DFT results

tetragonal Fe₃Rh₂ (space group P4/mmm, tetragonal) was studied in PBEsol, where its density of states within about 0.2 eV of the Fermi energy equals 0.867 states/eV per atom, its degree of spin polarisation around EF equals -55.35 %, its Hill shear modulus equals 92.89 GPa, its VRH-averaged elastic modulus E equals 243.9 GPa, its elastic constant C11 equals 294.6 GPa and its elastic constant C12 equals 171.3 GPa.

trigonal TiNb₃CN₃ (space group P3m1, trigonal) (under biaxial strain of -0.8% in the (0001) plane) was studied in r2SCAN+rVV10, where its density of states within about 0.2 eV of the Fermi energy equals 0.405 states/eV per atom.

trigonal Mn₂Ga₂Si (space group P3̄m1, trigonal) (under biaxial strain of -3% in the (0001) plane) was studied in WC, where its density of states within about 0.2 eV of the Fermi energy equals 0.615 states/eV per atom, its degree of spin polarisation around EF equals 20.19 % and its maximum local spin moment equals 1.681 μ_B.

cubic YRu (space group Pm3̄m, cubic) was studied in PBEsol, where its density of states within about 0.2 eV of the Fermi energy equals 0.894 states/eV per atom, its average Fermi velocity equals 5.428 10⁵ m/s, its Hill shear modulus equals 50.59 GPa, its VRH-averaged elastic modulus E equals 133.6 GPa, its elastic constant C11 equals 219.5 GPa and its elastic constant C12 equals 76.47 GPa.